DFT results

a free-standing (100) film of 8 cation layers cut from tetragonal (P42/nmc) Hf0.5Zr0.5O2 (indexed on a 3.6 × 3.6 × 5.2 Å cell, Hf and Zr in alternate planes, at -3% biaxial strain, bare) was studied in r2SCAN+rVV10 (remark: not checked against measurements; the film left that phase as it relaxed, and what it became depends on the search), where its excess normal force per unit width per face along the 5.03 Å cell edge (positive in tension) equals -0.57 N/m and its magnitude of the excess shear force per unit length per face along the 5.03 Å cell edge equals 0.00 N/m.